First-principles data

Crystal; Symmetry; System; Method; Remark; Result
triclinic S2Se4Sn3; P-1; -; GLLB-SC; -; orientationally averaged effective hole mass (harmonic average) 0.993 m0
monoclinic ordered Li2Ge0.5Si0.5S3; Cm; -; PBEsol; -; orientationally averaged effective hole mass (harmonic average) 1.821 m0
2H-Te2W; P63/mmc; freestanding sheet, 2L; revPBE; -; orientationally averaged effective hole mass (harmonic average) 0.417 m0
orthorhombic Ba4O8PbSn; Cmmm; -; LDA; doubtful; orientationally averaged effective hole mass (harmonic average) 1.638 m0
orthorhombic CdLi2O4Si; C2221; -; PBE+D3; doubtful; orientationally averaged effective hole mass (harmonic average) 2.584 m0
monoclinic CdCl4Mn; C2/m; freestanding sheet, 2L; LDA; doubtful; orientationally averaged effective hole mass (harmonic average) 1.529 m0
rhombohedral Ba3O8Ta2; R-3m; -; LDA; doubtful; orientationally averaged effective hole mass (harmonic average) 5.124 m0
rhombohedral CaPbS2; R-3m; -; PBEsol; -; orientationally averaged effective hole mass (harmonic average) 0.311 m0
Mg2Hg2SeS3; Fmm2; -; PBEsol; -; "orientationally averaged effective hole mass (harmonic average) 0.295 m0; G_VRH 16.04 GPa; E_Hill 43.92 GPa; Γ-point frequency of the computational cell's topmost phonon branch 343.9 cm-1; mixing enthalpy with respect to P-4m2 MgHgS2 and P-4m2 MgHgSe2 2.905 meV atom⁻¹; Poisson's ratio (Hill) 0.369"
trigonal AlLu2O9Y3; P31m; -; PBE; -; orientationally averaged effective hole mass (harmonic average) 1.106 m0
Sn6TeSSe10; -; sheet; PBEsol+D3(BJ); -; orientationally averaged effective hole mass (harmonic average) 0.387 m0
tetragonal ordered BaZr0.5Ti0.5O3; P4mm; -; rSCAN; doubtful; orientationally averaged effective hole mass (harmonic average) 1.247 m0